Calculated properties

According to r2SCAN+rVV10, RuAl(110) + 12.0 Cl/nm² (adsorbed on the bare surface) (surface unit cell of 1.00 nm²) (remark: a rebuilt layer, which a real surface needn't reach; from a provisional projection; r2SCAN+rVV10's magnetism here may be an artefact) has a mean ICOHP in the unmodified structure for the back bonds to Ru that remain intact when surface Al binds 3 added Cl and is lifted of -2.08 eV and a mean ICOHP of unbroken Al–Ru backbonds after surface modification (lifted surface Al bound to 3 added Cl) of -1.67 eV.